Simulation summary

1. InGaNAs [P3m1], O substituting for N, under +2.4% of biaxial strain in the (0001) plane (on the ordered crystal's own axes), 1 in 9: LAK D(E) averaged from about 0.4 eV below to about 0.4 eV above EF 0.261 states/eV per atom